- hcp Ag (P6$_3$/mmc), +2% biaxial strain in the (11-20) plane, other dimensions held: HSEsol density of electronic states g(E) within roughly 0.2 eV on either side of the Fermi level 0.254 states/eV per atom, mean Fermi speed 14.45 10⁵ m/s, E$_{strained}$ − E$_{unstrained}$ 9.136 meV/atom, average in-plane stress (tensile positive) 4.058 GPa
- CsKBi2O4 (C2): WC (remark: doubtful: it includes the strain energy of another functional's geometry) mixing energy relative to KBiO$_2$ and CsBiO$_2$ in the C2/c structure 22.07 meV/atom
- h-BN (P6$_3$/mmc): QSGW (remark: doubtful: the step to a band edge, which was taken from another method's bands, may not hold here) computed energy gap 6.85 eV; vs measured: band gap = 6.0 eV (hexagonal (α-BN), approximate)
- Rb$_3$WO$_3$F$_3$ (R3): r2SCAN (remark: without LO-TO splitting) highest Γ-point phonon frequency 919 cm-1
- TaAuZn4 (P6/mmm): r2SCAN (remark: doubtful) basal-plane Drude plasma energy ħω_p 4.470 eV
- NbW2Ir3 (P4/mmm): r2SCAN+SOC ΔH$_f$ -0.38 eV per atom
- Sr$_2$AuAs (Fm$\bar{3}$m): PBEsol (remark: without LO-TO splitting) highest Γ-point phonon frequency 128 cm-1
- Cd5HgSe4Te2 (P3m1), +3% uniaxial strain along [11-20]: MACE-MPA-0+D3(BJ) (machine-learned potential) (remark: without LO-TO splitting) highest Γ-point phonon frequency 181 cm-1